Computed values

NiGa2S4 (nickel thiogallate) in C2/m, No. 12 (under uniaxial strain of +1.5% in the [010] direction) was studied in B3LYP, where its largest atomic spin magnetic moment equals 1.423 Bohr magnetons.